magnetite (Fe3O4) (Fd-3m)
functional: optB88-vdW
remark: the same as without the splitting, since it is a metal in optB88-vdW
highest phonon frequency as q → 0 including the nonanalytic term: 611 cm⁻¹